Computed values

MgZnGeO4 (#74) was studied in DFT-r2SCAN, where its mean Bader basin volume (Mg) equals 4.4 Å³, its mean Bader basin volume (Zn) equals 8.3 Å³, its mean Bader basin volume (Ge) equals 7.8 Å³ and its mean Bader basin volume (O) equals 12.7 Å³.
palladium indium silicide (Pd8InSi2) (#12) was studied in DFT-r2SCAN, where its mean Bader basin volume (Pd) equals 16.9 Å³, its mean Bader basin volume (In) equals 15.5 Å³ and its mean Bader basin volume (Si) equals 9.4 Å³.
Within DFT-r2SCAN, YAlO3 (Cmcm) is found to have a mean Bader basin volume (Y) of 12.4 Å³, a mean Bader basin volume (Al) of 3.7 Å³ and a mean Bader basin volume (O) of 16.0 Å³.
LiTiP2O7 (P21) was studied in r2SCAN+U, where its mean Bader basin volume (Li) equals 3.5 Å³, its mean Bader basin volume (Ti) equals 8.2 Å³, its mean Bader basin volume (P) equals 2.8 Å³ and its mean Bader basin volume (O) equals 16.4 Å³.
Within DFT-r2SCAN, the Sr-Mg-Rh-Bi compound Sr2MgRh4Bi3 (#115) is found to have a mean Bader basin volume (Sr) of 19.3 Å³, a mean Bader basin volume (Mg) of 7.0 Å³, a mean Bader basin volume (Rh) of 25.6 Å³ and a mean Bader basin volume (Bi) of 27.2 Å³.
Ba2Au4Zn3In (P-4m2) was studied in DFT-r2SCAN, where its mean Bader basin volume (Ba) equals 26.1 Å³, its mean Bader basin volume (Au) equals 28.1 Å³, its mean Bader basin volume (Zn) equals 16.4 Å³ and its mean Bader basin volume (In) equals 22.1 Å³.
Within DFT-r2SCAN, TeSe3O9 (#9) is found to have a mean Bader basin volume (Te) of 9.2 Å³, a mean Bader basin volume (Se) of 14.8 Å³ and a mean Bader basin volume (O) of 15.4 Å³.
MgRuSi (I4mm) was studied in DFT-r2SCAN, where its mean Bader basin volume (Mg) equals 5.4 Å³, its mean Bader basin volume (Ru) equals 22.2 Å³ and its mean Bader basin volume (Si) equals 16.1 Å³.
potassium cerium plutonium sulfide (K3CePu2S6) (#12) was studied in r2SCAN+rVV10, where its mean Bader basin volume (K) equals 21.1 Å³, its mean Bader basin volume (Ce) equals 20.5 Å³, its mean Bader basin volume (Pu) equals 20.9 Å³ and its mean Bader basin volume (S) equals 33.5 Å³.
Within r2SCAN+U, FeTa3(PO4)6 (#146) is found to have a mean Bader basin volume (Fe) of 7.3 Å³, a mean Bader basin volume (Ta) of 8.9 Å³, a mean Bader basin volume (P) of 2.8 Å³ and a mean Bader basin volume (O) of 16.3 Å³.
cubic Laves phase LuIr2 was studied in DFT-r2SCAN, where its mean Bader basin volume (Lu) equals 13.5 Å³ and its mean Bader basin volume (Ir) equals 19.2 Å³.
MgHfP2 (R-3m) was studied in DFT-r2SCAN, where its mean Bader basin volume (Mg) equals 5.8 Å³, its mean Bader basin volume (Hf) equals 13.1 Å³ and its mean Bader basin volume (P) equals 28.0 Å³.
actinium bismuth oxide (Ac6BiO12) (#148) was studied in DFT-r2SCAN, where its mean Bader basin volume (Bi) equals 13.7 Å³, its mean Bader basin volume (Ac) equals 22.4 Å³ and its mean Bader basin volume (O) equals 16.5 Å³.
the Sr-In compound SrIn3 (#59) was studied in DFT-r2SCAN, where its mean Bader basin volume (Sr) equals 21.8 Å³ and its mean Bader basin volume (In) equals 31.8 Å³.
Within DFT-r2SCAN, silver vanadium fluoride (AgV2F11) (#140) is found to have a mean Bader basin volume (Ag) of 19.6 Å³, a mean Bader basin volume (V) of 5.8 Å³ and a mean Bader basin volume (F) of 14.0 Å³.
Within r2SCAN+rVV10, CsBa2US5 (Immm) is found to have a mean Bader basin volume (Cs) of 40.4 Å³, a mean Bader basin volume (Ba) of 28.5 Å³, a mean Bader basin volume (U) of 17.9 Å³ and a mean Bader basin volume (S) of 34.6 Å³.
La2Hf2O5S2 (#139) was studied in DFT-r2SCAN, where its mean Bader basin volume (La) equals 18.4 Å³, its mean Bader basin volume (Hf) equals 11.0 Å³, its mean Bader basin volume (O) equals 16.2 Å³ and its mean Bader basin volume (S) equals 25.5 Å³.
the Mg-Ni-Ru-Sn compound Mg3NiRu2Sn3 (#189) was studied in DFT-r2SCAN, where its mean Bader basin volume (Mg) equals 5.7 Å³, its mean Bader basin volume (Ni) equals 22.4 Å³, its mean Bader basin volume (Ru) equals 22.8 Å³ and its mean Bader basin volume (Sn) equals 23.1 Å³.
Within DFT-r2SCAN, HfCu2Zn (Fm-3m) is found to have a mean Bader basin volume (Hf) of 13.5 Å³, a mean Bader basin volume (Cu) of 14.9 Å³ and a mean Bader basin volume (Zn) of 13.8 Å³.
Within DFT-r2SCAN, lanthanum gallium nitride (LaGaN) (#166) is found to have a mean Bader basin volume (La) of 21.3 Å³, a mean Bader basin volume (Ga) of 19.3 Å³ and a mean Bader basin volume (N) of 17.2 Å³.
Within DFT-r2SCAN, ZrWSi (Pnma) is found to have a mean Bader basin volume (Zr) of 13.9 Å³, a mean Bader basin volume (W) of 18.8 Å³ and a mean Bader basin volume (Si) of 17.8 Å³.
Within r2SCAN+rVV10, silver indium selenide (AgIn5Se8) (#111) is found to have a mean Bader basin volume (Ag) of 23.6 Å³, a mean Bader basin volume (In) of 21.1 Å³ and a mean Bader basin volume (Se) of 33.3 Å³.
Within DFT-r2SCAN, niobium arsenide (Nb3As2) (#83) is found to have a mean Bader basin volume (Nb) of 15.3 Å³ and a mean Bader basin volume (As) of 20.2 Å³.
K2Pd3US6 (Fmmm) was studied in DFT-r2SCAN, where its mean Bader basin volume (K) equals 22.1 Å³, its mean Bader basin volume (Pd) equals 19.6 Å³, its mean Bader basin volume (U) equals 18.9 Å³ and its mean Bader basin volume (S) equals 28.0 Å³.
strontium gallium silicide (Sr2GaSi3) (#69) was studied in DFT-r2SCAN, where its mean Bader basin volume (Sr) equals 19.7 Å³, its mean Bader basin volume (Ga) equals 23.5 Å³ and its mean Bader basin volume (Si) equals 25.3 Å³.
Within DFT-r2SCAN, silver copper chromium selenide (AgCuCr4Se8) (#216) is found to have a mean Bader basin volume (Ag) of 21.6 Å³, a mean Bader basin volume (Cu) of 15.4 Å³, a mean Bader basin volume (Cr) of 10.7 Å³ and a mean Bader basin volume (Se) of 26.5 Å³.
Within r2SCAN+rVV10, rubidium gallium chloride (RbGaCl3) (#14) is found to have a mean Bader basin volume (Rb) of 28.2 Å³, a mean Bader basin volume (Ga) of 14.9 Å³ and a mean Bader basin volume (Cl) of 35.8 Å³.
Within DFT-r2SCAN, the Co-Au-Zn compound CoAuZn5 (#123) is found to have a mean Bader basin volume (Co) of 13.4 Å³, a mean Bader basin volume (Au) of 23.7 Å³ and a mean Bader basin volume (Zn) of 13.2 Å³.
Within r2SCAN+rVV10, C16H13Cl2FN2OS (#2) is found to have a mean Bader basin volume (C) of 9.5 Å³, a mean Bader basin volume (H) of 6.5 Å³, a mean Bader basin volume (O) of 18.9 Å³, a mean Bader basin volume (N) of 11.8 Å³, a mean Bader basin volume (S) of 24.7 Å³ and a mean Bader basin volume (Cl) of 28.7 Å³.
Within r2SCAN+rVV10, K2TbYTe4 (P2/m) is found to have a mean Bader basin volume (K) of 22.2 Å³, a mean Bader basin volume (Tb) of 18.4 Å³, a mean Bader basin volume (Y) of 16.6 Å³ and a mean Bader basin volume (Te) of 50.1 Å³.
iron cobalt boride (FeCo2B) (#62) was studied in DFT-r2SCAN, where its mean Bader basin volume (Fe) equals 9.8 Å³, its mean Bader basin volume (Co) equals 10.2 Å³ and its mean Bader basin volume (B) equals 7.9 Å³.
β-TiFeH (#51) was studied in DFT-r2SCAN, where its mean Bader basin volume (Ti) equals 9.9 Å³, its mean Bader basin volume (Fe) equals 14.9 Å³ and its mean Bader basin volume (H) equals 4.5 Å³.